Simulation summary

With RPBE//rev-vdW-DF2, we obtain for the reaction TiCpCl3* → TiCl3* + (Cp)* on Al-terminated γ-TiAl(110) precovered with 6.6 H per nm² (periodic surface cell of 1.37 square nanometres) (remark: counts from the reactant's rearranged layer; the top may be too high, as its layer is in a higher form than the reactant's; DFT didn't follow the whole path; it binds differently on the clean surface; the clean surface's value is doubtful) an energy of the transition state less that on the clean surface, both relative to the gas of -0.79 eV.
With r²SCAN+rVV10, we obtain for an unsupported (011̄2) slab of corundum-type α-Al₂O₃ (space group R3̄c) containing 8 cation layers (Miller indices for a 4.8 × 4.8 × 13.0 Å cell, 2×2 supercell, unpassivated, 1 La_Al per 97 Å² cell, dopants in the central layers) (remark: not checked against measurements) a mean change on doping in the bond vectors of cation layer 1 (counted from the surface, mean of both faces) of 0.01 Å, a mean change on doping in the bond vectors of cation layer 2 (counted from the surface, mean of both faces) of 0.03 Å, a mean change on doping in the bond vectors of cation layer 3 (counted from the surface, mean of both faces) of 0.07 Å and a mean change on doping in the bond vectors of cation layer 4 (counted from the surface, mean of both faces) of 0.12 Å.
Calculations on an ordered monolayer of the thiol C2H6S (R-SH → RS* + H*, R = ethyl, H* on a surface anion) on clean AlN(101̄0) surface (2.59 molecules/nm², 2 per cell) with BEEF-vdW on rev-vdW-DF2 geometries (remark: this kind of calculation missed its lab check; such changes were mostly too negative) yield a change in work function on coating (the step in the vacuum level, with no band bending) of -0.70 eV.
Calculations on polar orthorhombic (Pca21) ZrO2 with Nd on 6.25% of the cation sites and compensating vacancies on 1.56% of the O sites ((111) film at 0% biaxial strain, one quasi-random Zr30Nd2O63 cell, uniform polarization reversal through the tetragonal structure) with r²SCAN+rVV10 (remark: this method missed its lab check; real films switch at far lower fields) yield an intrinsic coercive field from the path's steepest slope (forward) of 7.1 MV/cm and an intrinsic coercive field from the path's steepest slope (backward) of 11.2 MV/cm.
Calculations on a Hf–vacancy defect pair (HfIn–VGa) in monoclinic IGZO (space group P2/m) (ordered-cation cell, In site, coordination number 6 (O), d_avg = 2.19 Å, M = 3 μB (q = +3), M = 2 μB (q = +2)) with HISS (remark: the same atoms are lower as another defect; the spin is unsure; an unsure charge correction; such barriers missed their lab check, and real ones can be far lower) yield a Marcus capture barrier (electron capture at charge +3) of 0.52 eV, a classical capture barrier from the configuration-coordinate curves (hole capture at charge +2) of 0.01 eV and a Marcus capture barrier (hole capture at charge +2) of 0.02 eV.
With HSE06 on r²SCAN+rVV10 geometries, we obtain for antipolar orthorhombic (Pbca) Hf0.25Zr0.75O2 with Ge on 3.12% of the cation sites (stress-free, one quasi-random Zr24Hf7GeO64 cell) (remark: not checked against measurements) a highest filled level relative to the polar Pca21 phase's (aligned at the anions) of 0.04 eV and a lowest empty level relative to the polar Pca21 phase's (aligned at the anions) of -0.35 eV.
Calculations on the SiH₂I₂* → SiH₂I* + I* step on NbSi₂(101̄2) with Si termination and 5.2 I per nm² preadsorbed (periodic surface cell of 1.53 square nanometres) with harmonic transition-state theory on RPBE//rev-vdW-DF2 (remark: a lower path, on which other bonds change too, may exist) yield a log10 of the reaction probability per collision from the gas (300 °C, if the layer doesn't block it) of -21.9.
Calculations on the NH₃-mediated oxidation of the Ge-H linkage of cluster GeH₂(GeH₃)-H (Ge model) by H₂O₂ in H2O (3 extra explicit H2O, preassociated etchant at 1 mol/L, concerted oxidation) with PBE0-D3(BJ)/SMD//B3LYP-D4 (remark: this method missed its lab check; the change with temperature is unreliable; B3LYP-D4 and ωB97M-V disagree, so the saddle may be misplaced; ωB97M-V's barriers for Ge and SiGe are far above those from measured etch rates) yield a log10 of the Eyring rate per bond in s⁻¹ (80 °C, 1 mol/L of preassociated etchant) of -8.0.
Calculations on a vacancy of Zn in zinc-blende ZnSe (space group F-43m) (net spin 1 μB at charge -1 and 0 μB at charge -2) with HSE (remark: such barriers missed their lab check, and real ones can be far lower) yield a classical capture barrier from the configuration-coordinate curves (electron capture at charge -1) of 1.18 eV.
Calculations on the Rh(hfac)(CO)₂* → Rh(CF₃C(O)CC(CF₃)O)(CO)₂* + H* step on a rhodium(211) surface precovered with 5.6 CO per nm² (1.78 nm² cell, hfac: hexafluoroacetylacetonate) with RPBE//rev-vdW-DF2 yield an energy of the transition state relative to the gas-phase reactant of 2.48 eV.
Calculations on the second transition state in the aqueous cleavage of the Si-O bond of Si(OH)3-OTi(OH)3 (a cluster model of a silicate of Ti) by HF with H3O⁺ (3 further explicit waters, etchant at 1 mol/L, its parts already together, associative path; at this point: Si-O breaks) with ωB97M-V/SMD//B3LYP-D4 yield a Si-O Wiberg bond order (bond to the leaving group) of 0.22, an intrinsic atomic orbital charge on the central Si of 1.95 e and an intrinsic atomic orbital charge on the leaving O of -0.64 e.
With LAK on r²SCAN geometries, we obtain for a Zn atom (bonded to 4 O; to 3 O without the defect; 3.66 Å from the defect) at an O vacancy holding two H (charge 0; as two H on metals; the missing O was bonded to 2 Ga and 1 Zn; nearest metals Zn at 1.7 Å, Ga at 2.3 Å, Ga at 2.3 Å, Zn at 3.4 Å and Ga at 3.4 Å) in a-Ga-Zn-O (cation ratio Ga:Zn = 1:2) (remark: such values missed their lab check; a learned potential made the glass; the sign means little, as η is near 1) a quadrupole coupling C_Q of ⁶⁷Zn of 31.5 MHz.
Calculations on Co on Ge's site at the Lomer edge dislocation in Ge (space group Fd-3m) (Burgers vector 1/2⟨110⟩, line along ⟨110⟩, glide plane (001), core structure: 5/7 ring, one defect per 16.1 Å of line) with HSE06 on r²SCAN geometries (remark: not checked against measurements; an electronic state is unsure; the crystal between the cell's cores is strongly sheared) yield a most stable charge state (at the core, Fermi level 12% of the way up the gap) of -1 e, a most stable charge state (in the bulk, Fermi level 12% of the way up the gap) of 0.00 e, a transition level above the bulk valence band (0/-1, in the bulk) of 0.11 eV and a transition level above the bulk valence band (-1/-2, in the bulk) of 0.25 eV.
With r²SCAN+rVV10 on rev-vdW-DF2 geometries, we obtain for an ordered monolayer of the alcohol C10H5F17O (R-OH → RO* + ½ H2, R = 1H,1H,2H,2H-perfluorodecyl) on pristine (111) facet of Al (remark: this kind of calculation missed its lab check) a packing density with the lowest energy per molecule (out of 2.42, 2.9 and 3.63) of 2.42 molecules/nm².
Calculations on the gas-phase reaction VPhCl3 → VCl3 + Ph with a collision-limit estimate on ωB97M-V//PBE0-D3(BJ) (remark: not checked against measurements; unsure, as CCSD(T) disagrees) yield a log10 of an upper bound on the high-pressure rate constant in s⁻¹ (300 °C) of 0.9.
With HSE06 ΔSCF on r²SCAN+rVV10 geometries, we obtain for an F atom (in F4Mo; bonded to Mo; F-Mo 1.80 Å) of reacted MoF6 (split into F4Mo (on Hf and O) and 2 × F (on Hf)) on bare monoclinic HfO2(001) (coverage 0.95 per nm²) (remark: not checked against measurements; the surface is metastable, as it has a lower form; other products may be lower; less sure, as electrons probably drifted into a level that the hole pulls down) a core-level F 1s binding-energy shift (relative to F bonded to Mo in gaseous MoF6) of -1.37 eV.
With RPBE//r²SCAN+rVV10, we obtain for originally adsorbate-free Si(111) in the (2×2) adatom/rest-atom reconstruction, with 3.9 Br nm⁻² added by adsorption (in-plane supercell area: 1.53 nm2) (remark: r2SCAN+rVV10 missed its lab check on level shifts) a shift of the vacuum level from the unmodified surface (against the potential deep in the slab) of 0.41 eV.
With HSE, we obtain for Si on Al's site next to Si on Al's site in θ-Al2O3 (space group C2/m) (charge -1, spin 1/2, on the Al site with 4 O at a mean 1.77 Å and the Al site with 6 O at a mean 1.93 Å, about Cs symmetry, nucleus: Al with 6 O at 1.82 to 2.05 Å, 4.78 Å from the atom with the most spin) (remark: this charge is never the stable one) a quadrupole coupling eQVzz/h of ²⁷Al of 5.08 MHz, a field-gradient asymmetry η of 0.79, a net spin on the atom (in its Voronoi cell) of 0.008 electrons, a net s spin on the atom (in its PAW sphere) of 0.004 electrons, a net p spin on the atom (in its PAW sphere) of 0.003 electrons and a net d spin on the atom (in its PAW sphere) of 0.001 electrons.
With transition-state theory with Eckart tunneling on PW6B95-D3(BJ)//ωB97X-D3(BJ), we obtain for the gas-phase ligand exchange Cu(acac)2 + Si2H6 → CuH(acac) + CH3C(O)CHC(CH3)OSiH2SiH3 (acac: acetylacetonate) (remark: not checked against measurements; a lower saddle may exist) a log10 of the rate constant in cm³ molecule⁻¹ s⁻¹ (100 °C, high-pressure limit) of -25.4, a log10 of the rate constant in cm³ molecule⁻¹ s⁻¹ (200 °C, high-pressure limit) of -23.2, a log10 of the rate constant in cm³ molecule⁻¹ s⁻¹ (300 °C, high-pressure limit) of -21.8 and a log10 of the rate constant in cm³ molecule⁻¹ s⁻¹ (400 °C, high-pressure limit) of -20.7.
With HSE06-D3(BJ) on r²SCAN+rVV10 geometries, we obtain for one N atom on free-standing monolayer h-BN with an O-substituted single B vacancy (its 3 rim atoms replaced by O) (at its lowest-energy site) (remark: bonds of the sheet break open; a lower state that displaces an atom of the sheet isn't counted) a net spin moment of 1 μB and a calculated gap between the filled and empty levels at Γ (in a periodic sheet of 71 atoms) of 3.21 eV.
With r²SCAN, we obtain for the 12 O atoms (those within 4 Å of the defect) at an O vacancy (charge 0; the missing O was bonded to 1 In, 1 Ga and 1 Zn; nearest metals Ga at 1.5 Å, In at 1.6 Å, Zn at 2.2 Å, Ga at 3.3 Å and Ga at 3.6 Å) in non-crystalline In–Ga–Zn oxide with [In]:[Ga]:[Zn] = 1:4:1 (remark: not checked against measurements; a learned potential made the glass) a mean initial-state O 1s binding-energy shift (relative to the same atoms without the defect) of 0.15 eV.
With PBEsol ΔSCF on r²SCAN+rVV10 geometries, we obtain for a C atom (bonded to H, 2 C and Ru, and to Mo of the surface) of intact adsorbed Ru(EtCp)2 on pristine molybdenum (110) substrate (surface coverage 0.89 nm⁻²) (remark: its lab check passed, but had no case like this; partly dissociated, with a bond stretched by over 18%) a core-level C 1s binding energy (from the Fermi level, calibrated to one measured line) of 284.38 eV.
With r²SCAN, we obtain for an O atom (bonded to 1 In, 1 Ga and 1 Zn; to 1 In, 2 Ga and 1 Zn without the defect; 2.78 Å from the defect) at an O vacancy (charge 0; the missing O was bonded to 1 Ga and 3 Zn; nearest metals Zn at 1.2 Å, Ga at 1.4 Å, Zn at 3.0 Å, Zn at 3.2 Å and Ga at 3.2 Å) in non-crystalline In–Ga–Zn oxide with [In]:[Ga]:[Zn] = 1:3:2 (remark: such values missed their lab check; a learned potential made the glass; includes a lasting rearrangement of the glass) a quadrupole coupling C_Q of ¹⁷O of 2.36 MHz and a field-gradient asymmetry η of 0.73.
With PBEsol on HSE06 geometries, we obtain for an Al–F defect pair (AlSi–FO) in sinoite (disilicon dinitride oxide) (charge -1, spin 1/2, about C1 symmetry, nucleus: Si with 1 O at 1.63 Å and 3 N at 1.71 to 1.73 Å, 3.1 Å from the atom with the most spin) (remark: this charge is never the stable one) a net spin on the atom (in its Voronoi cell) of 0.016 electrons.